DFT results

orthorhombic Ti3ReS8 (Pmm2, no. 25) was studied in PBE+D3(BJ), where its average volume per atom equals 17.9 Å³/atom.
orthorhombic PdHg7 (Pmm2, no. 25) was studied in PBEsol, where its average volume per atom equals 23.3 Å³/atom.